DFT results

N<sub>2</sub>STh<sub>2</sub> (P-3m1) by r2SCANh -> volume 19.4 Å3/atom
2H-CuAlO2 (P63/mmc), (10-10) surface by r2SCAN+U -> ionisation energy 5.34 eV
tristrontium aluminate (I4/mmm) by r²SCAN -> volume 12.9 Å3/atom
KAg2As2 (I4/mmm) by r²SCAN -> formation enthalpy -0.25 eV/atom
Cu<sub>6</sub>GdIO<sub>8</sub> (Fm-3m), temperature: 300 by GGA-PBEsol (remark: without scattering by electrons or spins; metallic, and in good metals electrons carry most of the heat; the lattice part leaves out scattering by electrons, so may be too high) -> κ<sub>L</sub> in the highest-conductivity direction (BTE, PBEsol, 300 K) 11.22 W m⁻¹ K⁻¹, κ<sub>l</sub>,avg (300 K, isotopically pure, BTE, PBEsol) 11.43 W m⁻¹ K⁻¹, κ<sub>L</sub> along a at 300 K (PBEsol, phonon BTE) 11.22 W m⁻¹ K⁻¹, b-axis lattice thermal conductivity κ<sub>lat</sub> at 300 K (PBEsol, phonon BTE) 11.22 W m⁻¹ K⁻¹, PBEsol phonon thermal conductivity in the c direction at 300 K from the Boltzmann transport equation 11.22 W m⁻¹ K⁻¹
anti-K2NiF4-type As<sub>2</sub>Ba<sub>4</sub>O by r²SCAN -> K<sub>0</sub> 42 GPa
AsScTi (P4/nmm) by GGA-PBEsol -> net magnetic moment μ 0.00 μ_B/atom
AlCu<sub>5</sub>Pt<sub>4</sub>(122) (P-1) by r²SCAN -> electron work function 5.13 eV